First-principles data

## monoclinic Hf5N5O2 in C2/m, biaxial ε∥ = +1.6%, (001) plane
PBE results
volume per atom: 11.9 Å³/atom

## rhombohedral Hg2AsCl in R3m
PBE results
volume per atom: 32.3 Å³/atom